Calculations on interstitial Si in MgZn7Se8 [F-43m] (an ordered alloy, with the pure elements as reservoirs) with r2SCAN with HSE06 band edges (remark: a lower state may be missing; not checked against measurements) yield a formation energy for EF in the middle of the band gap of 3.75 eV and a most stable charge state with the Fermi level at midgap of 2 e.